{"formula": "Si0.5Ge0.5(100)-(2×1), with one H on each dimer atom", "case": "etch step (*Ge)2Si(OH)2 + H2O(g) → (*Ge)Si(OH)3 + *GeH (H2O breaking the Si-Ge back bond; once the site has reacted with 1 H2O), at the Si that starts bonded to O at 1.64, O at 1.65, Ge at 2.38 and Ge at 2.39 Å, whose 2.38 Å bond breaks, 1.22 nm² cell", "xc": "RPBE//r²SCAN+rVV10", "remark": "not checked against measurements; one random arrangement of the alloy", "reactant adsorption energy (negative if bound) [eV]": -0.21, "energy change on forming the product from the separated reactants [eV]": -0.23}
{"formula": "amorphous InGaO_x (In/Ga = 1/2)", "case": "In atom (neighbours O at 2.08, 2.14, 2.17, 2.17 and 2.23 Å; nearest metal Ga at 3.14 Å; 4.77 Å from the defect) at an O vacancy holding one H (charge 0; as H on metal; the missing O was bonded to 2 Ga; nearest metals Ga at 1.6 Å, Ga at 1.9 Å, Ga at 2.6 Å, In at 3.2 Å and Ga at 3.5 Å)", "xc": "HSE06 on r²SCAN geometries", "remark": "not checked against measurements; a learned potential made the glass; it may ionize in a larger cell; this method's Ga and In couplings were 30 to 70% too small in two measured radicals; the isotropic part lacks core polarization; this form is never the stable one in HSE06", "¹¹⁵In Fermi contact hyperfine coupling [MHz]": 83.3, "¹¹⁵In A-tensor principal value (smallest by absolute value) [MHz]": 81.7, "middle eigenvalue of the In-115 hyperfine matrix (ordered by magnitude) [MHz]": 82.0, "largest-magnitude principal value of the ¹¹⁵In hyperfine tensor [MHz]": 86.2}
{"formula": "non-crystalline Si₃N₄ with 4.3 surface NH₂ and 4.3 surface NH per square nanometer", "case": "reaction [C11H19O2]* + MoO2Cl2 → Cl* + [C11H19O2]MoO2Cl at a full inhibitor layer of 2,2,6,6-tetramethyl-3,5-heptanedione (enol) (bound by Hthd + NH2* → C11H19O2* + NH3; 1.7 per nm²), 1.16 nm² periodic slab, gas held at 10 Pa", "xc": "transition-state theory on HSE06-D3(BJ)//r²SCAN+rVV10", "remark": "not checked against measurements; from a constrained structure, not a true saddle; its edge-sharing tetrahedra may be unusually reactive; one patch of a glass that a learned potential made; the final products' energy is unknown; the slab has a lower form; with estimated vibrations", "base-10 logarithm of the per-site net rate in s⁻¹ at 250 °C, assuming no competing reactions": -29.8, "base-10 logarithm of the per-site net rate in s⁻¹ at 400 °C, assuming no competing reactions": -23.2, "base-10 logarithm of the per-site net rate in s⁻¹ at 550 °C, assuming no competing reactions": -19.0}
{"formula": "the gas-phase reaction SiMe3(iPr-amd) → SiMe3 + iPr-amd", "case": "iPr-amd: N,N'-diisopropylacetamidinato", "xc": "a collision-limit estimate on r²SCAN-D4//PBE0-D3(BJ)", "remark": "not checked against measurements", "log10 of an upper bound on the high-pressure rate constant in s⁻¹ at 200 °C": -17.5, "log10 of an upper bound on the high-pressure rate constant in s⁻¹ at 300 °C": -10.8, "log10 of an upper bound on the high-pressure rate constant in s⁻¹ at 400 °C": -6.1}
{"formula": "amorphous InGaO_x (In/Ga = 1/1)", "case": "In atom (bonded to 6 O; 3.88 Å from the defect) at an O vacancy holding two H (charge 0; as two H on metals; the missing O was bonded to 1 In and 2 Ga; nearest metals Ga at 1.8 Å, In at 2.1 Å, Ga at 2.9 Å, Ga at 3.0 Å and Ga at 3.3 Å)", "xc": "r²SCAN", "remark": "not checked against measurements; a learned potential made the glass; includes a lasting rearrangement of the glass; with the core hole its sign may differ", "In 1s XPS binding energy shift (initial-state approximation) referenced to the mean of all In sites in the defect-free film [eV]": -0.04, "initial-state chemical shift of the In 1s XPS binding energy from the same atom's defect-free value [eV]": -0.15}
{"formula": "RuAl", "sg": "Pm-3m", "case": "interstitial F", "xc": "PBEsol", "remark": "not checked against measurements", "relative formation energy of F (most stable site = 0) under extreme Ru-rich conditions, at which a native defect forms at no energy cost [eV]": 0.86, "relative formation energy of F (most stable site = 0) under extreme Al-rich conditions, at which a native defect forms at no energy cost [eV]": 1.99, "relative formation energy of F (most stable site = 0) at chemical potentials midway between the two limits [eV]": 1.42}
{"formula": "gaseous Si(OH)(OEt)2", "case": "name: diethoxo(hydroxo)silicon", "xc": "binary-encounter-Bethe (BEB) theory on Hartree-Fock orbitals with an ωB97M-V threshold", "remark": "not checked against measurements", "maximum total electron ionization cross section σ_max [Å²]": 17.6, "E(σ_max) for electron-impact ionization [eV]": 83}
{"formula": "the aqueous cleavage of the Si-Cl bond of SiCl3-Cl by acid hydrolysis with H3O⁺", "case": "3 further explicit waters, etchant at 1 mol/L, an alternative to the lowest path found, associative path", "xc": "ωB97M-V/C-PCM//B3LYP-D4", "remark": "this method missed its lab check; probably too high, as the hydronium must stay beside the bond", "effective activation Gibbs energy at 25 °C (maximum rise above the lowest preceding minimum, reactants included) [kJ mol⁻¹]": 100.4}